Simulation summary

We ran GGA-PBEsol on H6 K1 Mn1 Na1 (I-4m2) and found that its lattice constant a is 5.433 Å, its lattice constant c is 7.682 Å, its density is 1.802 g/cm³ and its mean distance to the nearest neighbour is 1.884 Å. When MgZnNa4Si2Se8 (Amm2) (at 3 GPa) is calculated with r²SCAN, the calculated smallest direct gap is 1.837 eV. We ran MACE-MPA-0 (machine-learned potential) on Hg1 K1 S1 (C2/m) and found that its volume is 29.1 Å³/atom. We ran r²SCAN on Cd2 Se3 Te1 Zn2 (P3m1) and found that its density is 5.491 g/cm³, its mean distance to the nearest neighbour is 2.566 Å, its lattice constant a is 4.226 Å, its lattice constant c is 14.08 Å and its mean distance from the Zn site to its 4 nearest neighbours is 2.545 Å. When K1 Rb1 Te5 (Cm) is calculated with r²SCAN, the bulk modulus is 16 GPa. When Al1 Mo4 Nb8 Ta3 (Pm-3m) is calculated with MACE-MPA-0 (machine-learned potential), the formation energy is -0.07 eV/atom. We ran GGA-PBEsol on CuAuSn (I4/mmm) (+2% biaxial strain in the (001) plane) (remark: doubtful) and found that its energy relative to the unstrained cell is 4.119 meV/atom. When Al4 Au1 Ni1 Sr2 (Amm2) (biaxial ε∥ = -3%, (001) plane) is calculated with HSE06, the density of states within about 0.2 eV of the Fermi level is 0.360 states/eV per atom. When Ag1 Cu6 Ni1 (Pmm2) (biaxial ε∥ = -1%, (010) plane) is calculated with HSE06, the density of states within about 0.2 eV of the Fermi level is 0.282 states/eV per atom, the energy relative to the unstrained cell is 2.053 meV/atom and the mean in-plane stress, positive in tension is -2.751 GPa. When B12 Pu1 (Fm-3m) is calculated with SCAN+rVV10, the net magnetic moment is 0.32 μB/atom. We ran LDA on Cr1 Cu1 Pt6 (Fm-3m) (at p = 2 GPa) and found that its calculated band gap is 0.00 eV. When Cd2 Pb1 Se1 Te2 (P3m1) is calculated with r²SCAN, the hole mass (harmonic mean over directions) is 0.360 m_e. We ran HSE06 on Ag3 Hf3 Hg2 Mg1 Ti3 (Cmm2) (uniaxially strained by +1% along [010], zero transverse strain) and found that its calculated band gap is 0.00 eV. We ran EAM (force field) on Au5 Ni4 (I4/mmm) and found that its elastic constant C44 is 58.52 GPa, its Poisson's ratio (Hill average) is 0.391, its longitudinal speed of sound in a polycrystal is 3.503 km/s, its transverse speed of sound in a polycrystal is 1.485 km/s and its elastic Debye temperature is 205.0 K. When In1 S2 Sc1 (P-3m1) is calculated with SCAN, the volume is 23.0 Å³/atom. We ran GGA-PBEsol on filled skutterudite EuRu4Sb12 and found that its net magnetic moment is 0.38 μB/atom. As measured, it has a saturation moment per atom of 0.429 μB (filled skutterudite, single crystal, printed per Eu).